Computed values

* AlMe2Cl adsorbed on α-cristobalite SiO2(101) with 4.9 OCH3 per nm², coverage 0.61 per nm², intact: CCSD(T)-corrected RPA+rSE//r2SCAN+rVV10 (remark: not checked against measurements; distant slab atoms move, so it may depend on the cell's size; counts from the monomer, though the vapour can be largely dimers; at best metastable, as a reacted form is lower in r2SCAN+rVV10) electronic adsorption energy ΔE_ads, exothermic negative -1.24 eV
* Si2H6 on the Si-terminated (10-12) surface of NbSi2: r2SCAN+rVV10//rev-vdW-DF2 (remark: the same calculation in rev-vdW-DF2 missed its lab check; some starts fell apart, so it may be short-lived) adsorbate binding energy (negative = attractive) -1.00 eV, formation energy referenced to gas-phase SiH4 and H2 -0.88 eV
* amorphous Al2O3 bearing 7.2 OH per nm², with adsorbed N2H4, coverage 0.90 per nm², intact: r2SCAN+rVV10 (remark: not checked against measurements; one small patch, and a learned potential made the glass; the surface is metastable, as it has a lower form) electronic adsorption energy ΔE_ads, exothermic negative -1.51 eV
* HNMe2 adsorbed on bare θ-TaN(0001), ending in Ta, coverage 1.12 per nm², intact: r2SCAN+rVV10 (remark: this method missed its lab check; the surface is metastable, as it has a lower form) electronic adsorption energy ΔE_ads, exothermic negative -1.54 eV
* NH2 on an unpassivated Ge(100) wafer surface, p(2×2) with buckled dimers, coverage 0.78 per nm², intact: ωB97M-V//r2SCAN+rVV10 (remark: the same calculation in r2SCAN+rVV10 missed its lab check) electronic adsorption energy ΔE_ads, exothermic negative -2.86 eV
* H2S/NiSi(010), clean surface, Pnma setting (b shortest), coverage 0.89 per nm², intact: RPA@PBEsol//r2SCAN+rVV10 (remark: not checked against measurements; the thin slab distorts; the surface is metastable, as it has a lower form; at best metastable, as a reacted form is lower in r2SCAN+rVV10; a bond of the surface opens) electronic adsorption energy ΔE_ads, exothermic negative -0.67 eV
* iPrOH adsorbed on Si(100)-(2×1), with one NH2 and one H on each dimer, and every NH2 on the same side of the row, coverage 0.85 per nm², intact: RPBE-D3//r2SCAN+rVV10 (remark: not checked against measurements) electronic adsorption energy ΔE_ads, exothermic negative -0.61 eV
* AlMe3 adsorbed on bare GaAs(110), coverage 0.74 per nm², intact: ωB97M-V//r2SCAN+rVV10 (remark: the same calculation in r2SCAN+rVV10 missed its lab check; counts from the monomer, though the vapour can be largely dimers) electronic adsorption energy ΔE_ads, exothermic negative -1.22 eV
* Ru(acac)2(CO)2 adsorbed on Al-terminated RuAl(100), acac: acetylacetonate: optB88-vdW//rev-vdW-DF2 (remark: the same calculation in rev-vdW-DF2 missed its lab check) adsorbate binding energy (negative = attractive) -4.27 eV, formation energy referenced to solid Ru and gas-phase CH4, H2O and H2 9.51 eV
* ZnCl2 adsorbed on amorphous InGaZnO4 with 6.9 OH per nm², coverage 0.86 per nm², intact: RPBE-D3//r2SCAN+rVV10 (remark: not checked against measurements; one small patch, and a learned potential made the glass; the surface is metastable, as it has a lower form; a bond of the surface opens) electronic adsorption energy ΔE_ads, exothermic negative -1.73 eV
* TiCl4 adsorbed on hydroxylated monoclinic HfO2(-111), with 2.3 terminal OH and 2.3 bridging OH per nm², coverage 0.76 per nm², intact: ωB97M-V//r2SCAN+rVV10 (remark: not checked against measurements; a bond of the surface opens) electronic adsorption energy ΔE_ads, exothermic negative -2.60 eV
* H2Se adsorbed on bare Co(0001), coverage 1.19 per nm², intact: RPBE (remark: the same calculation in r2SCAN+rVV10 missed its lab check; at best metastable, as a reacted form is lower in r2SCAN+rVV10) electronic adsorption energy ΔE_ads, exothermic negative -0.28 eV
* EtOH adsorbed on hydroxylated bixbyite In2O3(111), with 3.4 bridging OH per nm², coverage 0.56 per nm², intact: r2SCAN+rVV10 (remark: not checked against measurements) electronic adsorption energy ΔE_ads, exothermic negative -1.30 eV
* SiCl3F on the Si-terminated (110) surface of Mo5Si3: optB88-vdW//rev-vdW-DF2 (remark: the same calculation in rev-vdW-DF2 missed its lab check) adsorbate binding energy (negative = attractive) -0.49 eV, formation energy referenced to gas-phase HF, SiH4, HCl and H2 -4.26 eV
* CF3 adsorbed on hydroxylated monoclinic ZrO2(-111) with 4.5 × 10¹⁴ bridging OH per cm², coverage 0.75 per nm², intact: r2SCAN+rVV10 (remark: not checked against measurements; the gap nearly closes, so it's sensitive to the cell and method; a bond of the surface opens) electronic adsorption energy ΔE_ads, exothermic negative -1.04 eV
* adsorbed MoO2Cl2 on hydroxylated hexagonal-phase La2O3(0001) with a hydroxyl density of 10.0 OH nm⁻², coverage 0.83 per nm², intact: RPBE-D3//r2SCAN+rVV10 (remark: not checked against measurements; partly dissociated, with a bond stretched by over 18%; one of several forms of this termination; the surface is metastable, as it has a lower form; a bond of the surface opens) electronic adsorption energy ΔE_ads, exothermic negative -2.54 eV
* H2 adsorbed on Al-terminated θ-CuAl2(001) precovered with 15.7 Al per nm², 1.46 nm² cell: optB88-vdW//rev-vdW-DF2 (remark: the same calculation in rev-vdW-DF2 missed its lab check on clean surfaces; a stray imaginary mode, so a lower structure may lie near) adsorbate binding energy (negative = attractive) -0.07 eV, adsorption energy penalty vs. the clean surface (positive = weaker binding) -0.01 eV
* NH2 adsorbed on 4H-SiC(0001), with one OH on each top Si atom, coverage 1.02 per nm², intact: ωB97M-V//r2SCAN+rVV10 (remark: not checked against measurements; an idealized termination) electronic adsorption energy ΔE_ads, exothermic negative -0.27 eV
* vinyltrimethylsilane adsorbed on bare Cu(111), coverage 1.14 per nm², intact: r2SCAN+rVV10 (remark: this method missed its lab check) electronic adsorption energy ΔE_ads, exothermic negative -0.88 eV
* HfF4 precursor or reactant on an unpassivated α-MoO3(010) surface, coverage 0.77 per nm², intact: RPBE-D3//r2SCAN+rVV10 (remark: not checked against measurements) electronic adsorption energy ΔE_ads, exothermic negative -0.35 eV
* MoF6 adsorption complex on clean Ru(0001), coverage 0.99 per nm², intact: rev-vdW-DF2 (remark: the same calculation in r2SCAN+rVV10 missed its lab check; at best metastable, as a reacted form is lower in r2SCAN+rVV10) electronic adsorption energy ΔE_ads, exothermic negative -1.58 eV
* H2 on the 0.5 ML threefold-O (2×1) precovered W(110) surface, coverage 0.88 per nm², intact: r2SCAN+rVV10 (remark: not checked against measurements; at best metastable, as a reacted form is lower in r2SCAN+rVV10) electronic adsorption energy ΔE_ads, exothermic negative -0.06 eV
* chd adsorbed on Si-terminated C49-TiSi2(021) (axes a < c < b), chd: 1,3-cyclohexadiene: r2SCAN+rVV10//rev-vdW-DF2 (remark: the same calculation in rev-vdW-DF2 missed its lab check) adsorbate binding energy (negative = attractive) -1.58 eV, formation energy referenced to gas-phase CH4 and H2 5.82 eV
* NMe3 adsorbed on β-Si3N4(0001) with 6.0 NH2 and 6.0 NH per nm², coverage 0.67 per nm², intact: RPBE-D3//r2SCAN+rVV10 (remark: not checked against measurements) electronic adsorption energy ΔE_ads, exothermic negative -0.40 eV
* (3-aminopropyl)triethoxysilane adsorbed on Mo(110), with half a layer of O in threefold hollows (2×1), coverage 0.55 per nm², intact: rev-vdW-DF2 (remark: not checked against measurements) electronic adsorption energy ΔE_ads, exothermic negative -2.00 eV
* Si2H6 adsorbed on Ru/Si-terminated CsCl-type RuSi(110): rev-vdW-DF2 (remark: this method missed its lab check; an adsorbate has partly split) adsorbate binding energy (negative = attractive) -2.84 eV, formation energy referenced to gas-phase SiH4 and H2 -2.73 eV
* C2H2 on the Al-terminated (110) surface of Al3Ti: optB88-vdW//rev-vdW-DF2 (remark: the same calculation in rev-vdW-DF2 missed its lab check) adsorbate binding energy (negative = attractive) -2.22 eV, formation energy referenced to gas-phase CH4 and H2 2.21 eV
* AlMe2Cl adsorbed on AlN(0001), with NH2 on three in four of the top Al atoms and NH3 on the rest, coverage 1.00 per nm², intact: r2SCAN+rVV10 (remark: not checked against measurements; the slab has an unscreened polarization field; counts from the monomer, though the vapour can be largely dimers) electronic adsorption energy ΔE_ads, exothermic negative -1.41 eV
* ZnEt2 adsorbed on fluorinated bixbyite Y2O3(111), with 3.1 bridging F per nm², coverage 0.52 per nm², intact: rev-vdW-DF2//r2SCAN+rVV10 (remark: not checked against measurements) electronic adsorption energy ΔE_ads, exothermic negative -0.98 eV
* O2/Rh(111) adsorption system: rev-vdW-DF2 (remark: this method missed its lab check; some starts fell apart, so it may be short-lived) adsorbate binding energy (negative = attractive) -1.70 eV, formation energy referenced to gas-phase H2O and H2 3.15 eV
* Ti(OiPr)4 adsorbed on a free sheet of graphene, coverage 0.68 per nm², intact: r2SCAN+rVV10 (remark: not checked against measurements) electronic adsorption energy ΔE_ads, exothermic negative -0.91 eV
* MoF4 adsorbed on the Mo/N-terminated (001) surface of β-Mo2N: r2SCAN+rVV10//rev-vdW-DF2 (remark: the same calculation in rev-vdW-DF2 missed its lab check; may include the slab's own magnetism) adsorbate binding energy (negative = attractive) -5.93 eV, E_form (ref. Mo(s), HF(g), H2(g)) -5.94 eV